Computed values

Formula, Space group, Functional, Result
La3FeAl2O9, P4/mmm, MACE-MPA-0 (machine-learned potential), mean atomic volume 11.5 Å³ per atom
Ti2Sc2O7, "Fd-3m, cubic", DFT (PBEsol), lowest optical phonon frequency at Γ (imaginary shown as negative) -123.4 cm-1; average high-frequency dielectric constant 6.625; n∞ (orientational average) 2.574; optical birefringence (extraordinary minus ordinary) 0.000